Calculated properties

Formula & Symmetry & System & Theory & Remark & Result \\
\hline
ordered MgIn$_{0.5}$Ga$_{0.5}$ & No. 123 & - & HISS & - & near-Fermi-level density of states (DOS, window half-width ≈ 0.4 eV) 0.329 states/eV per atom \\
ordered HfPtSe$_{1.5}$Te$_{2.5}$ & No. 8 & antimony at the tellurium position (site 4 of 5), 10% Sb & MS-PBEl & - & near-Fermi-level density of states (DOS, window half-width ≈ 0.4 eV) 0.228 states/eV per atom \\
Hf$_3$CoGe$_2$ & No. 62 & - & DFT-PBEsol & - & near-Fermi-level density of states (DOS, window half-width ≈ 0.4 eV) 0.643 states/eV per atom; G$_{Hill}$ 70.91 GPa; Young's modulus (Voigt–Reuss–Hill average) 183.1 GPa; VRH Poisson's ratio 0.291; polycrystalline longitudinal sound velocity 4.510 km s⁻¹; transverse sound velocity v$_t$ of the polycrystalline aggregate 2.450 km s⁻¹ \\
Y2PdGa7 & C222 & - & optB88-vdW & - & near-Fermi-level density of states (DOS, window half-width ≈ 0.4 eV) 0.326 states/eV per atom \\
Sr$_{14}$CaMg & No. 123 & neutral calcium-on-strontium antisite defect (site 3 of 5), 32-atom cell & DFT-HSE06 & - & near-Fermi-level density of states (DOS, window half-width ≈ 0.4 eV) 1.030 states/eV per atom \\
ScPdAuAg & No. 119 & neutral scandium-on-gold antisite defect, 32-atom cell & DFT-HSE06 & - & near-Fermi-level density of states (DOS, window half-width ≈ 0.4 eV) 0.361 states/eV per atom \\
VRh3 & Pm-3m & Cu substituting for V, 1 in 8 & DFT-PBEsol & - & near-Fermi-level density of states (DOS, window half-width ≈ 0.4 eV) 0.825 states/eV per atom \\
CrFeNi$_{14}$ & No. 123 & - & DFT-PBEsol & - & near-Fermi-level density of states (DOS, window half-width ≈ 0.4 eV) 1.444 states/eV per atom; DOS spin polarization near E$_F$ -27.94 %; maximum site-projected spin moment 2.867 μB \\
Mg$_3$Pd & No. 185 & neutral oxygen interstitial defect, 24-atom cell & DFT-PBEsol & - & near-Fermi-level density of states (DOS, window half-width ≈ 0.4 eV) 0.386 states/eV per atom \\
SrZn5 & P6/mmm & Cu substituting for Zn (6-fold site), 1 in 30 & DFT-r2SCAN & - & near-Fermi-level density of states (DOS, window half-width ≈ 0.4 eV) 0.375 states/eV per atom \\
Ba2CuO3 & Immm & Bi substituting for Cu, 11.1% Bi & r2SCAN+SOC & doubtful: the cells may differ in a second way, such as a distortion that only some of them made, so their differences needn't come from the stated change & near-Fermi-level density of states (DOS, window half-width ≈ 0.4 eV) 0.141 states/eV per atom \\
Pd2AgSe4 & Fd-3m & neutral Ag-on-Se antisite, 56-atom cell & optB88-vdW & - & near-Fermi-level density of states (DOS, window half-width ≈ 0.4 eV) 0.495 states/eV per atom \\
TiRhCu4 & F-43m & - & DFT-r2SCAN & - & near-Fermi-level density of states (DOS, window half-width ≈ 0.4 eV) 0.618 states/eV per atom \\
CaLaInSn & No. 216 & neutral tin-on-calcium antisite defect, 32-atom cell & DFT-PBEsol & - & near-Fermi-level density of states (DOS, window half-width ≈ 0.4 eV) 0.662 states/eV per atom \\
Sr$_2$Au$_2$Al & No. 43 & - & r2SCAN+rVV10 & - & near-Fermi-level density of states (DOS, window half-width ≈ 0.4 eV) 0.551 states/eV per atom \\
W & Pm-3n & - & DFT-r2SCAN & doubtful & near-Fermi-level density of states (DOS, window half-width ≈ 0.4 eV) 0.358 states/eV per atom \\